Relaxed structures from a DFT study of an O vacancy near the interface of SiO2 on 4H-SiC(1-100)

They can include metastable forms and reference structures, such as a clean host or a free molecule. Learned potentials proposed many of the starting structures, and made any amorphous part.

A periodic cell (C80H4O68Si112, charge +1, net moment 1 μB), relaxed in r2SCAN:
264
Lattice="12.3112 0 0 0 10.0772 0 -0.1149 0.7693 25.09" pbc="T T T"
Si 7.631 5.145 0.195
Si 4.535 5.265 0.175
C 7.759 7.051 0.206
C 1.494 7.169 0.227
C 4.606 7.179 0.157
H 3.038 10.022 0.168
Si 10.754 5.133 0.349
Si 1.486 5.278 0.305
C 10.745 7.025 0.365
Si 6.1 2.679 1.135
Si 3.034 2.771 1.127
C 9.161 4.53 1.131
C 6.079 4.563 1.052
Si 3.057 7.754 1.127
Si 6.164 7.761 1.055
Si 12.301 2.64 1.154
Si 9.191 2.686 1.224
C -0.004 4.527 1.168
C 3.039 4.665 1.18
Si 9.216 7.748 1.194
Si 12.286 7.75 1.175
C 3.047 9.622 1.192
C 6.172 9.644 1.154
C 9.197 9.644 1.173
C 12.241 9.628 1.188
Si 1.504 0.188 2.038
Si 4.596 0.195 2.018
C 1.532 2.08 2.03
C 4.557 2.093 2.005
Si 7.669 0.182 2.085
Si 10.729 0.178 2.091
C 7.638 2.078 2.065
C 10.75 2.073 2.069
Si 3.048 5.246 2.945
Si 6.113 5.212 2.876
Si 9.185 5.207 2.917
Si 12.287 5.197 2.945
C 3.055 7.134 2.914
C 6.15 7.111 2.853
C 9.21 7.104 2.945
C 12.289 7.097 2.936
Si 1.516 2.705 3.815
Si 4.574 2.707 3.798
Si 7.655 2.703 3.826
Si 10.746 2.701 3.832
C 1.514 4.594 3.84
C 4.587 4.598 3.805
C 7.648 4.591 3.802
C 10.733 4.588 3.815
Si 1.515 7.745 3.82
Si 7.666 7.734 3.809
Si 10.751 7.73 3.832
Si 4.604 7.75 3.78
C 1.503 9.633 3.818
C 4.597 9.638 3.8
C 7.671 9.622 3.843
C 10.74 9.619 3.85
Si 3.05 0.184 4.695
Si 6.125 0.187 4.703
Si 9.206 0.182 4.729
Si 12.284 0.185 4.718
C 3.046 2.081 4.701
C 6.115 2.081 4.691
C 9.204 2.08 4.716
C 12.285 2.082 4.712
Si 1.506 5.229 5.615
Si 4.588 5.229 5.582
Si 7.659 5.228 5.585
Si 10.739 5.227 5.595
C 1.511 7.123 5.605
C 4.596 7.126 5.57
C 7.668 7.12 5.589
C 10.748 7.118 5.607
Si 3.042 2.71 6.473
Si 6.123 2.709 6.458
Si 9.21 2.711 6.489
Si 12.278 2.712 6.485
C 3.051 4.601 6.499
C 6.119 4.596 6.467
C 9.205 4.6 6.484
C 12.27 4.601 6.501
Si -0.03 7.747 6.499
Si 3.057 7.747 6.479
Si 6.131 7.75 6.468
Si 9.209 7.748 6.485
C -0.029 9.635 6.496
C 3.047 9.635 6.477
C 6.129 9.637 6.477
C 9.213 9.637 6.501
C 4.587 2.085 7.333
C 1.497 2.087 7.366
C 7.663 2.087 7.353
C 10.751 2.096 7.399
Si 1.508 10.269 7.372
Si 4.587 10.267 7.352
Si 7.669 10.271 7.363
Si 10.752 10.274 7.39
Si 6.119 5.234 8.234
C 6.138 7.126 8.243
Si 3.051 5.233 8.285
Si 9.208 5.238 8.262
Si 12.262 5.236 8.283
C -0.037 7.128 8.289
C 3.057 7.126 8.272
C 9.211 7.131 8.267
Si 1.488 2.709 9.135
Si 4.59 2.716 9.084
Si 7.661 2.72 9.117
C 7.654 4.606 9.1
Si 4.615 7.743 9.14
Si 7.672 7.76 9.141
C 4.592 9.627 9.123
C 7.676 9.645 9.137
Si 10.753 2.726 9.187
C 1.485 4.6 9.165
C 4.605 4.605 9.176
C 10.728 4.617 9.218
Si 1.512 7.754 9.156
Si 10.732 7.761 9.179
C 1.504 9.641 9.157
C 10.759 9.65 9.172
C 3.052 2.062 9.931
C 6.109 2.085 9.963
C 9.194 2.093 10.018
Si 3.059 10.24 10.013
Si 6.125 10.278 9.987
Si 9.213 10.287 10.028
C -0.013 2.114 10.123
Si -0.018 10.285 10.078
Si 7.644 5.252 10.842
Si 1.48 5.252 10.931
C 1.514 7.141 10.945
C 4.653 7.128 10.934
C 7.675 7.149 10.928
Si 4.642 5.236 10.986
Si 10.715 5.275 11.021
C 10.714 7.166 10.997
Si 3.038 2.714 11.629
Si 6.067 2.694 11.713
Si 9.206 2.706 11.784
C 3.028 4.604 11.764
C 9.119 4.582 11.776
Si 3.105 7.715 11.788
Si -0.032 7.783 11.817
Si 6.165 7.819 11.813
C 3.073 9.586 11.807
C 6.134 9.693 11.757
C 9.215 9.709 11.815
Si -0.011 2.769 11.943
C 6.206 4.569 11.866
Si 9.171 7.833 11.856
C -0.012 9.645 11.877
C 12.252 4.668 11.963
C 4.523 2.112 12.609
C 7.606 2.139 12.629
Si 7.648 10.353 12.649
C 1.62 2.067 12.681
C 10.729 2.102 12.711
Si 1.57 10.241 12.7
Si 4.594 10.295 12.659
Si 10.756 10.307 12.741
O 8.708 4.952 13.16
O 3.26 6.948 13.254
O 12.232 7.135 13.339
O 6.365 7.506 13.445
Si 7.158 4.462 13.518
Si 2.981 5.353 13.464
O 8.965 7.575 13.491
Si 0.079 5.542 13.636
H 10.644 2.47 13.742
O 7.318 2.851 13.893
O 2.147 2.526 13.989
Si 3.791 2.803 14.149
H 4.633 9.839 14.066
O 1.552 5.259 14.228
O 1.717 9.738 14.24
O 7.612 9.749 14.167
Si 7.641 8.119 14.289
O 10.817 9.802 14.296
O 4.001 4.439 14.351
O 6.67 5.131 14.883
O 11.398 5.19 14.921
O 4.293 2.157 15.525
Si 1.789 9.131 15.726
O 2.796 7.831 15.812
O 7.617 7.861 15.886
Si 11.113 9.618 15.863
O 0.222 8.864 16.142
Si 6.232 5.187 16.424
O 11.117 1.042 16.514
Si 11.39 5.082 16.514
O 5.218 6.46 16.558
O 9.911 8.844 16.591
O 2.39 10.236 16.765
O 10.523 3.611 16.948
Si 4.047 7.556 16.853
Si 4.272 2.882 16.969
O 2.965 3.836 17.138
O 5.547 3.868 17.07
O 4.694 9.047 17.125
O 7.72 5.143 17.175
O 0.525 5.161 17.209
Si 8.431 8.496 17.176
O 10.218 5.884 17.346
O 0.671 2.659 17.37
Si 11.443 2.236 17.487
Si 9.143 4.709 17.734
Si 1.518 3.982 17.803
Si 3.683 10.187 17.759
O 7.7 9.792 17.93
O 4.28 1.608 17.982
O 3.285 7.092 18.211
O 11.091 2.062 19.02
O 8.992 3.951 19.111
O 3.233 9.587 19.2
O 1.721 4.157 19.382
Si 7.98 10.116 19.526
Si 3.32 7.996 19.561
O 9.562 9.689 19.588
O 7.84 1.656 19.933
O 4.768 7.696 20.195
O 11.626 8.029 20.344
Si 8.572 3.051 20.444
O 2.024 7.59 20.404
O 6.995 9.176 20.441
Si 11.314 2.041 20.639
Si 10.64 9.271 20.73
Si 1.197 4.255 20.917
O 11.568 10.576 21.033
O 0.197 2.994 21.127
O 0.399 5.665 21.057
Si 0.588 7.281 21.068
Si 6.078 7.969 21.093
O 9.916 2.606 21.219
O 6.903 6.575 21.237
O 7.848 4.137 21.418
O 2.458 4.102 21.944
O 9.627 8.953 21.934
Si 7.815 5.6 22.173
O 9.238 6.407 22.328
O 0.619 7.87 22.556
O 5.499 8.284 22.555
Si 9.36 7.868 23.072
O 2.939 8.934 23.095
Si 2.759 4.486 23.497
Si 1.406 8.77 23.633
Si 4.472 8.903 23.619
O 4.106 5.401 23.75
O 7.336 5.42 23.718
O 0.765 10.283 23.67
O 4.976 10.467 23.722
O 7.651 0.888 23.849
O 10.499 0.859 23.879
O 1.469 5.402 23.893
O 7.983 8.21 23.897
H 10.691 5.485 24.028
O 10.644 8.112 24.032
Si 6.173 1.1 24.549
Si 11.989 1.022 24.562
Si 9.075 1.195 24.597
O 2.867 3.24 24.569
O 5.959 2.711 24.742
O -0.085 2.643 24.761
O 9.085 2.818 24.809

A periodic cell (C80H4O68Si112, charge +1, net moment 1 μB), relaxed in r2SCAN:
264
Lattice="12.3112 0 0 0 10.0772 0 -0.1149 0.7693 25.09" pbc="T T T"
C 4.593 7.183 0.148
Si 7.621 5.148 0.185
Si 4.522 5.269 0.168
C 7.745 7.056 0.19
C 1.481 7.177 0.218
H 3.027 10.029 0.16
Si 10.741 5.14 0.337
Si 1.474 5.286 0.3
C 10.73 7.032 0.347
C 6.069 4.568 1.044
Si 6.152 7.765 1.045
Si 12.289 2.648 1.147
Si 6.088 2.683 1.126
Si 3.021 2.777 1.124
C 9.15 4.537 1.125
Si 3.044 7.76 1.118
C 6.16 9.649 1.145
Si 9.18 2.693 1.217
C 12.293 4.535 1.16
C 3.027 4.672 1.176
Si 9.203 7.754 1.18
Si 12.271 7.758 1.161
C 3.035 9.629 1.183
C 12.228 9.636 1.177
C 9.186 9.65 1.163
Si 1.492 0.195 2.029
Si 4.585 0.201 2.01
C 1.519 2.087 2.025
C 4.546 2.099 2
Si 7.657 0.188 2.076
Si 10.717 0.185 2.082
C 7.626 2.084 2.057
C 10.738 2.079 2.062
C 6.139 7.116 2.844
Si 6.102 5.217 2.867
Si 9.174 5.213 2.908
Si 12.275 5.203 2.936
Si 3.037 5.252 2.938
C 3.043 7.14 2.906
C 9.198 7.11 2.933
C 12.275 7.104 2.924
Si 1.504 2.711 3.809
Si 4.564 2.713 3.791
Si 7.643 2.708 3.819
Si 10.735 2.707 3.825
C 1.502 4.6 3.833
C 4.577 4.603 3.798
C 7.637 4.597 3.794
C 10.721 4.595 3.809
Si 7.655 7.739 3.798
Si 10.739 7.736 3.821
Si 1.502 7.751 3.809
Si 4.593 7.756 3.77
C 1.491 9.639 3.81
C 4.587 9.644 3.793
C 7.66 9.627 3.834
C 10.728 9.625 3.841
Si 3.039 0.19 4.686
Si 6.115 0.193 4.695
Si 9.195 0.188 4.721
Si 12.272 0.191 4.71
C 3.035 2.087 4.694
C 6.104 2.086 4.685
C 9.192 2.085 4.71
C 12.273 2.088 4.705
Si 1.495 5.234 5.607
Si 4.578 5.235 5.575
Si 7.649 5.233 5.577
Si 10.728 5.233 5.588
C 1.5 7.129 5.595
C 4.587 7.131 5.561
C 7.658 7.125 5.578
C 10.736 7.124 5.597
Si 3.032 2.715 6.465
Si 6.114 2.714 6.452
Si 9.199 2.716 6.484
Si 12.267 2.717 6.478
C 3.042 4.606 6.491
C 6.11 4.602 6.461
C 9.194 4.605 6.478
C 12.258 4.606 6.493
Si 3.046 7.752 6.467
Si 6.122 7.755 6.457
Si 9.198 7.753 6.475
Si 12.27 7.752 6.488
C 3.036 9.641 6.47
C 6.12 9.642 6.471
C 9.202 9.642 6.494
C 12.271 9.64 6.489
C 4.578 2.09 7.327
Si 4.577 10.273 7.344
C 1.487 2.092 7.358
C 7.653 2.093 7.35
C 10.74 2.1 7.394
Si 1.497 10.275 7.364
Si 7.66 10.276 7.358
Si 10.741 10.279 7.383
Si 6.111 5.237 8.228
C 6.13 7.13 8.232
Si 3.042 5.237 8.277
Si 9.197 5.242 8.258
Si 12.252 5.239 8.275
C 3.047 7.131 8.258
C 9.201 7.135 8.258
C 12.263 7.133 8.278
Si 1.478 2.715 9.127
Si 4.582 2.721 9.079
Si 7.653 2.724 9.116
C 7.644 4.611 9.102
Si 4.604 7.748 9.121
Si 1.502 7.759 9.142
Si 7.662 7.764 9.129
C 1.493 9.646 9.149
C 4.584 9.633 9.117
C 7.667 9.65 9.135
Si 10.743 2.73 9.183
C 1.477 4.605 9.153
C 4.599 4.609 9.17
C 10.718 4.621 9.211
Si 10.723 7.765 9.168
C 10.748 9.654 9.168
C 3.042 2.066 9.922
C 6.101 2.093 9.966
C 9.185 2.097 10.021
Si 3.049 10.247 10.004
Si 6.116 10.286 9.983
Si 9.205 10.293 10.026
C -0.022 2.119 10.116
Si -0.03 10.291 10.072
Si 7.634 5.251 10.849
Si 1.471 5.255 10.92
C 1.505 7.146 10.927
C 4.639 7.131 10.909
C 7.665 7.153 10.919
Si 4.635 5.238 10.982
Si 10.71 5.275 11.017
C 10.705 7.169 10.985
Si 3.03 2.721 11.62
Si 6.059 2.706 11.719
Si 9.201 2.71 11.788
C 3.022 4.608 11.751
C 9.113 4.585 11.779
Si 3.093 7.719 11.767
Si -0.038 7.784 11.803
Si 6.142 7.818 11.776
Si 9.166 7.833 11.834
C 3.063 9.591 11.797
C 6.126 9.693 11.757
C 9.209 9.71 11.824
Si -0.018 2.779 11.937
C 6.2 4.58 11.89
C 12.251 4.675 11.948
C -0.024 9.648 11.872
C 4.513 2.114 12.601
C 7.597 2.142 12.638
Si 7.639 10.359 12.643
C 1.612 2.075 12.672
C 10.724 2.106 12.715
Si 1.559 10.249 12.687
Si 4.58 10.301 12.651
Si 10.755 10.314 12.749
O 8.71 4.947 13.163
O 3.266 6.952 13.224
O 12.229 7.139 13.316
O 6.319 7.479 13.418
Si 2.979 5.361 13.452
O 8.941 7.561 13.478
Si 7.169 4.466 13.567
Si 0.068 5.543 13.636
H 10.648 2.484 13.745
O 7.311 2.844 13.906
O 2.14 2.534 13.979
Si 3.784 2.814 14.138
H 4.62 9.841 14.058
O 1.553 5.269 14.207
Si 7.595 8.085 14.215
O 1.684 9.749 14.23
O 7.598 9.725 14.172
O 4.016 4.447 14.324
O 10.801 9.825 14.329
O 11.375 5.187 14.863
O 6.789 5.132 14.978
O 4.282 2.165 15.511
O 2.812 7.773 15.706
Si 1.773 9.022 15.661
Si 11.242 9.468 15.83
O 7.554 7.898 15.858
O 0.236 8.527 15.972
Si 11.342 4.734 16.415
O 5.099 6.45 16.44
O 11.035 3.143 16.468
Si 6.183 5.244 16.478
O 9.904 8.806 16.56
O 11.547 0.666 16.73
Si 3.993 7.554 16.808
Si 8.366 8.835 16.842
O 2.295 10.109 16.76
Si 4.272 2.899 16.955
O 5.583 3.847 17.055
O 3.021 3.916 17.129
O 4.645 9.049 17.085
O 0.468 4.969 17.17
O 10.096 5.439 17.196
Si 11.745 2.068 17.445
O 7.428 5.608 17.458
O 0.984 2.456 17.661
Si 3.609 10.171 17.73
Si 1.575 3.96 17.839
O 4.208 1.595 17.936
O 7.651 9.701 17.944
Si 8.829 5.312 18.223
O 3.22 7.119 18.166
O 11.083 2.085 18.907
O 8.747 3.862 18.972
O 3.218 9.584 19.195
O 1.818 4.311 19.392
Si 3.282 7.989 19.536
O 9.531 9.606 19.541
Si 7.971 10.069 19.588
O 7.814 1.581 19.966
O 4.731 7.653 20.16
O 11.612 8.024 20.34
Si 8.532 3.048 20.373
O 2.001 7.583 20.399
O 6.967 9.101 20.414
Si 11.312 2.07 20.512
Si 10.632 9.272 20.706
Si 1.209 4.278 20.89
O 0.218 2.997 21.009
O 11.528 10.601 20.953
O 9.92 2.649 21.097
O 0.376 5.664 21.091
Si 0.569 7.274 21.071
Si 6.026 7.907 21.079
O 6.85 6.52 21.234
O 7.845 4.109 21.416
O 9.612 8.976 21.916
O 2.441 4.093 21.951
Si 7.801 5.572 22.162
O 9.204 6.424 22.298
O 5.459 8.265 22.53
O 0.599 7.885 22.551
Si 9.332 7.88 23.049
O 2.922 8.946 23.088
Si 2.744 4.486 23.494
Si 1.391 8.78 23.625
Si 4.456 8.902 23.608
O 4.094 5.402 23.746
O 7.337 5.407 23.714
O 0.751 10.294 23.659
O 4.977 10.46 23.704
O 7.642 0.895 23.839
O 10.487 0.868 23.868
O 1.459 5.409 23.89
O 7.956 8.218 23.878
H 10.673 5.489 24.016
O 10.615 8.117 24.014
Si 6.163 1.102 24.539
Si 11.976 1.034 24.55
Si 9.064 1.204 24.587
O 2.855 3.243 24.569
O 5.944 2.712 24.734
O -0.099 2.653 24.753
O 9.073 2.826 24.802

A periodic cell (C80H4O68Si112, charge +1, net moment 1 μB), relaxed in r2SCAN:
264
Lattice="12.3112 0 0 0 10.0772 0 -0.1149 0.7693 25.09" pbc="T T T"
C 4.596 7.187 0.149
Si 7.62 5.157 0.186
Si 4.524 5.274 0.168
C 7.75 7.062 0.191
C 1.484 7.181 0.222
H 3.029 10.031 0.161
Si 10.744 5.143 0.341
Si 1.475 5.29 0.301
C 10.734 7.034 0.356
C 6.07 4.572 1.043
Si 6.155 7.77 1.046
Si 6.09 2.686 1.126
Si 12.291 2.651 1.148
Si 3.023 2.781 1.12
C 9.149 4.54 1.122
Si 3.047 7.764 1.121
C 6.162 9.653 1.146
Si 9.181 2.696 1.217
C 12.296 4.537 1.161
C 3.029 4.675 1.175
Si 9.206 7.758 1.184
Si 12.275 7.761 1.168
C 3.038 9.632 1.185
C 12.23 9.639 1.179
C 9.188 9.653 1.165
Si 1.494 0.197 2.031
Si 4.587 0.204 2.011
C 1.522 2.089 2.023
C 4.547 2.102 1.997
Si 7.659 0.191 2.078
Si 10.719 0.188 2.085
C 7.628 2.086 2.057
C 10.739 2.082 2.062
C 6.141 7.118 2.844
Si 6.104 5.219 2.868
Si 9.175 5.215 2.908
Si 12.277 5.205 2.938
Si 3.039 5.254 2.938
C 3.046 7.142 2.908
C 9.2 7.112 2.935
C 12.278 7.106 2.928
Si 1.506 2.712 3.808
Si 4.565 2.714 3.791
Si 7.645 2.71 3.819
Si 10.736 2.708 3.825
C 1.504 4.601 3.832
C 4.578 4.605 3.797
C 7.638 4.598 3.793
C 10.722 4.596 3.808
Si 7.657 7.74 3.8
Si 10.741 7.737 3.823
Si 1.505 7.753 3.812
Si 4.595 7.757 3.772
C 1.493 9.64 3.81
C 4.588 9.645 3.793
C 7.661 9.628 3.835
C 10.729 9.626 3.842
Si 3.04 0.191 4.687
Si 6.116 0.193 4.696
Si 9.196 0.188 4.722
Si 12.273 0.191 4.711
C 3.037 2.087 4.693
C 6.106 2.087 4.684
C 9.193 2.086 4.709
C 12.275 2.088 4.703
Si 1.497 5.234 5.607
Si 4.58 5.235 5.575
Si 7.65 5.233 5.577
Si 10.729 5.233 5.588
C 1.502 7.129 5.596
C 4.589 7.131 5.562
C 7.659 7.126 5.579
C 10.738 7.124 5.598
Si 3.034 2.715 6.464
Si 6.115 2.713 6.452
Si 9.2 2.715 6.483
Si 12.267 2.716 6.477
C 3.043 4.605 6.489
C 6.111 4.601 6.459
C 9.195 4.604 6.477
C 12.26 4.606 6.492
Si 3.048 7.751 6.469
Si 6.123 7.754 6.46
Si 9.199 7.753 6.477
Si 12.271 7.752 6.49
C 3.037 9.64 6.47
C 6.121 9.641 6.471
C 9.203 9.641 6.494
C 12.272 9.64 6.488
C 4.579 2.089 7.324
C 7.654 2.091 7.349
Si 4.579 10.271 7.344
C 1.488 2.091 7.355
C 10.741 2.099 7.392
Si 1.497 10.273 7.365
Si 7.661 10.275 7.359
Si 10.742 10.277 7.384
Si 6.112 5.236 8.227
C 6.132 7.129 8.234
Si 3.044 5.235 8.275
Si 9.198 5.24 8.256
Si 12.253 5.238 8.274
C 3.049 7.13 8.26
C 9.202 7.134 8.258
C 12.264 7.131 8.279
Si 1.478 2.712 9.124
Si 4.583 2.718 9.076
Si 7.653 2.721 9.115
C 1.479 4.602 9.149
C 7.645 4.608 9.098
Si 4.608 7.746 9.127
Si 1.503 7.757 9.143
Si 7.664 7.762 9.134
C 1.492 9.643 9.15
C 4.584 9.63 9.116
C 7.668 9.647 9.136
Si 10.743 2.728 9.18
C 4.599 4.607 9.167
C 10.718 4.619 9.208
Si 10.723 7.763 9.17
C 10.747 9.652 9.167
C 3.043 2.063 9.916
C 6.101 2.088 9.961
C 9.186 2.094 10.019
Si 3.049 10.243 10.002
Si 6.117 10.28 9.984
Si 9.205 10.289 10.03
C -0.023 2.115 10.111
Si -0.032 10.288 10.073
Si 7.637 5.25 10.844
Si 1.474 5.252 10.915
C 1.507 7.142 10.928
C 4.646 7.128 10.916
C 7.668 7.149 10.922
Si 4.637 5.236 10.979
Si 10.71 5.274 11.013
C 10.705 7.166 10.985
Si 3.029 2.717 11.612
Si 6.059 2.697 11.713
C 3.024 4.604 11.748
Si 9.2 2.703 11.787
C 9.114 4.58 11.776
Si 3.096 7.715 11.77
Si -0.038 7.783 11.801
Si 6.152 7.814 11.796
Si 9.167 7.831 11.846
C 3.062 9.586 11.796
C 6.125 9.689 11.755
C 9.208 9.708 11.824
Si -0.022 2.773 11.929
C 6.199 4.572 11.878
C 12.254 4.669 11.937
C -0.029 9.645 11.875
C 4.511 2.108 12.594
C 7.595 2.135 12.633
Si 4.58 10.293 12.649
C 1.608 2.073 12.658
C 10.724 2.102 12.715
Si 1.556 10.247 12.681
Si 7.636 10.348 12.651
Si 10.748 10.308 12.763
O 8.704 4.947 13.159
O 3.267 6.946 13.229
O 12.234 7.133 13.314
O 6.347 7.48 13.432
Si 7.162 4.46 13.541
Si 2.982 5.354 13.45
O 8.956 7.565 13.486
Si 0.077 5.537 13.615
H 10.648 2.486 13.742
O 7.306 2.844 13.897
O 2.13 2.536 13.965
Si 3.774 2.801 14.127
H 4.617 9.837 14.056
O 1.554 5.262 14.205
O 7.592 9.724 14.17
O 1.685 9.763 14.226
O 4.013 4.434 14.328
Si 7.621 8.094 14.258
O 10.789 9.822 14.341
O 11.375 5.159 14.834
O 6.758 5.118 14.95
O 4.246 2.135 15.502
O 2.773 7.784 15.717
Si 1.749 9.045 15.661
O 7.592 7.836 15.874
Si 11.191 9.449 15.855
O 0.224 8.557 15.981
Si 11.349 4.734 16.382
Si 6.089 5.227 16.408
O 5.047 6.454 16.402
O 10.967 3.169 16.505
O 9.939 8.698 16.585
O 11.462 0.673 16.748
Si 3.961 7.568 16.805
O 2.275 10.133 16.759
Si 4.222 2.879 16.936
O 5.522 3.841 17.02
O 2.972 3.896 17.103
O 10.087 5.507 17.127
Si 8.444 8.486 17.078
O 4.618 9.056 17.083
O 0.445 4.978 17.167
O 7.341 5.54 17.424
Si 11.683 2.067 17.461
O 0.924 2.459 17.66
Si 3.586 10.178 17.728
Si 1.542 3.951 17.836
O 4.182 1.601 17.943
Si 8.781 5.309 18.022
O 7.699 9.615 17.964
O 3.23 7.12 18.182
O 11.04 2.117 18.932
O 8.833 4.096 19.059
O 3.193 9.596 19.193
O 1.805 4.314 19.381
Si 3.304 8.006 19.542
Si 7.995 10.108 19.546
O 9.566 9.671 19.57
O 7.86 1.667 19.861
O 4.777 7.719 20.136
O 11.651 8.075 20.332
Si 8.541 3.111 20.377
O 2.045 7.586 20.432
Si 11.302 2.106 20.534
O 6.996 9.199 20.464
Si 10.659 9.31 20.724
Si 1.209 4.304 20.887
O 0.209 3.034 21.016
O 11.537 10.648 20.993
O 9.914 2.707 21.117
O 0.379 5.694 21.073
Si 0.592 7.303 21.071
Si 6.059 7.976 21.077
O 6.892 6.585 21.209
O 7.809 4.141 21.414
O 2.444 4.118 21.943
O 9.643 8.972 21.923
Si 7.795 5.609 22.163
O 9.218 6.425 22.302
O 5.463 8.271 22.532
O 0.603 7.898 22.556
Si 9.351 7.883 23.056
O 2.926 8.954 23.094
Si 2.745 4.497 23.492
Si 1.396 8.789 23.633
Si 4.459 8.909 23.612
O 4.095 5.41 23.744
O 7.322 5.436 23.707
O 0.757 10.302 23.665
O 4.979 10.466 23.706
O 7.644 0.897 23.84
O 10.489 0.871 23.87
O 1.458 5.418 23.889
O 7.971 8.221 23.878
H 10.677 5.496 24.018
O 10.631 8.119 24.023
Si 6.166 1.107 24.541
Si 11.977 1.038 24.554
Si 9.066 1.206 24.59
O 2.855 3.251 24.563
O 5.948 2.717 24.733
O -0.099 2.657 24.754
O 9.074 2.829 24.801
